Computed values

CdSnO$_{2}$ (P4mm, #99), in the unit cell of SnZnO$_{2}$ by r2SCAN => density of states within about 0.4 eV of the Fermi level 0.294 states/eV per atom
Ti$_{2}$W$_{2}$C$_{3}$Si (P$\bar{3}$m1, #164), under +3.6% shear between [11$\bar{2}$0] and [1$\bar{1}$00] by r2SCAN => density of states within about 0.4 eV of the Fermi level 0.380 states/eV per atom, energy relative to the unstrained cell 5.890 meV/atom, shear stress 4.633 GPa
Ti$_{3}$ZrGe$_{4}$Si$_{4}$ (C2, #5), +1% axial strain in the [001] direction by r²SCAN+rVV10 => density of states within about 0.4 eV of the Fermi level 0.348 states/eV per atom
Al$_{4}$Cu$_{3}$Ni$_{5}$ (P3m1, #156), under 20 GPa pressure by PBE => density of states within about 0.4 eV of the Fermi level 0.444 states/eV per atom
TaHfC$_{2}$ (P2/m, #10), in the unit cell of TiTaC$_{2}$ by LAK => density of states within about 0.4 eV of the Fermi level 0.213 states/eV per atom
Sn$_{2}$CGe (P3m1, #156) by revPBE => density of states within about 0.4 eV of the Fermi level 0.183 states/eV per atom
TiVHfN$_{3}$ (P$\bar{3}$m1, #164), ordered P$\bar{3}$m1 structure with 33% unlike-atom pairs by r2SCAN => density of states within about 0.4 eV of the Fermi level 0.499 states/eV per atom
Ag$_{2}$Mg (Fd$\bar{3}$m, #227) by PBE (remark: doubtful: the k-mesh, or the interpolation on it, may be too coarse) => density of states within about 0.4 eV of the Fermi level 0.407 states/eV per atom
Ti4Co7Ge6 (Im-3m), at 6 GPa by PBE (remark: doubtful) => density of states within about 0.4 eV of the Fermi level 0.580 states/eV per atom
WSi$_{3}$C$_{4}$ (P3m1, #156) by SCAN => density of states within about 0.4 eV of the Fermi level 0.179 states/eV per atom
Ni$_{2}$FeMn (P4/mmm, #123) by PBE => density of states within about 0.4 eV of the Fermi level 0.876 states/eV per atom, largest spin moment on one atom 3.204 μB
Li3FeN2 (Ibam), at 8 GPa by RPBE => density of states within about 0.4 eV of the Fermi level 0.349 states/eV per atom, spin polarisation near the Fermi level -40.38 %, largest spin moment on one atom 0.772 μB
Ti$_{3}$WO$_{8}$ (Cm, #8), biaxially strained by -0.8% in the (001) plane by PBEsol+U => density of states within about 0.4 eV of the Fermi level 0.195 states/eV per atom
FeMn$_{2}$O$_{3}$ (P2/m, #10), -2.25% biaxial (001) strain at constant perpendicular cell length by PBE => density of states within about 0.4 eV of the Fermi level 0.688 states/eV per atom, spin polarisation near the Fermi level -16.71 %, largest spin moment on one atom 4.269 μB, energy relative to the unstrained cell 10.63 meV/atom, mean in-plane stress, positive in tension -6.719 GPa
Nb$_{2}$AsP (Cm, #8), +2% axial strain in the [001] direction by PBE => density of states within about 0.4 eV of the Fermi level 0.272 states/eV per atom
ScBN2 (Amm2) by PBE => density of states within about 0.4 eV of the Fermi level 0.042 states/eV per atom
Co$_{6}$ZrGe$_{6}$ (P6/mmm, #191), biaxially strained by -1.6% in the (11$\bar{2}$0) plane by PBEsol => density of states within about 0.4 eV of the Fermi level 0.665 states/eV per atom
W$_{2}$NbTaO$_{8}$ (Pm, #6), uniaxial [001] strain of +3%, laterally clamped by revPBE => density of states within about 0.4 eV of the Fermi level 0.391 states/eV per atom
tetragonal bilayer strontium ruthenate by PBEsol => density of states within about 0.4 eV of the Fermi level 0.472 states/eV per atom, spin polarisation near the Fermi level -14.63 %, largest spin moment on one atom 1.166 μB
Ga$_{3}$B$_{3}$N$_{4}$P$_{2}$ (P3m1, #156) by rSCAN => density of states within about 0.4 eV of the Fermi level 0.225 states/eV per atom
Mo$_{5}$B$_{2}$Si T2 phase, biaxially strained by +2.4% in the (001) plane by revPBE => density of states within about 0.4 eV of the Fermi level 0.648 states/eV per atom
Pt$_{4}$S$_{3}$Se$_{5}$ (P3m1, #156) by optB88-vdW => density of states within about 0.4 eV of the Fermi level 0.179 states/eV per atom, shear modulus (Hill average) 30.38 GPa, Young's modulus (Hill average) 74.99 GPa, elastic constant C11 170.6 GPa, elastic constant C12 52.85 GPa, elastic constant C13 28.52 GPa
cubic FeBaO$_{3}$, ferromagnetic by r2SCAN => density of states within about 0.4 eV of the Fermi level 0.166 states/eV per atom, spin polarisation near the Fermi level 32.21 %, largest spin moment on one atom 3.465 μB
NbHfN$_{2}$ (Imma, #74) by r2SCAN => density of states within about 0.4 eV of the Fermi level 0.367 states/eV per atom